Calculations on F on O's site next to Si on Hf's site in HfZrO4 (Pc) (polar orthorhombic phase, Hf and Zr in alternate (001) planes, charge 0, spin 1/2, on the O site with 2 Hf and 1 Zr at a mean 2.11 Å, about C1 symmetry, nucleus: O with 1 Si at 1.68 Å, 1 Hf at 2.17 Å and 1 Zr at 2.37 Å, 1.68 Å from the atom with the most spin) with r²SCAN on HSE06 geometries (remark: this charge is never the stable one; in a test radical the isotropic part was over 25% off the all-electron value) yield an isotropic ¹⁷O hyperfine coupling a of -78.9 MHz and an axial ¹⁷O hyperfine coupling b (A∥ = a + 2b) of -10.8 MHz. Calculations on Si-site Zn (Zn_Si) in 4H-carborundum (P63mc, hexagonal) (4H structure, h site of the Si sublattice, defect charge -1, 1 unpaired e⁻, 1 × 10^20 defects per cm³, scattering by free carriers omitted, mean over directions) with PBEsol (partly with r²SCAN force constants) + T-matrix and Boltzmann transport (remark: the same calculation in r2SCAN missed its lab check on dopants that give free carriers; the defect's scattering is probably a little low; leaves out scattering by the defect's spin or reorientation; rough, as its electronic state depends on the k-points; sensitive to a small gap between the defect's levels) yield a lattice thermal conductivity at 300 K (with only the defect's force-constant change) of 222 W/(m K).